Q: What does HSE06 ΔSCF on r²SCAN+rVV10 geometries give for a surface Hf atom (bonded to 6 O, and to Cl of the adsorbate; 1.4 Å below the adsorbate-free surface's top heavy atom; one of 3 alike) beside intact adsorbed TiCl4 on bare (-111) surface of monoclinic HfO₂ (adsorbed at a surface density of 0.76 × 10¹⁴ per cm²) (remark: its lab check passed, but had no case like this; its calibration, in a metal, may not carry over; less sure for a transition metal in a compound)?
A: The Hf 4f7/2 binding energy (referenced to the vacuum level of the adsorbate-free surface, calibrated to one measured line) is 21.70 eV.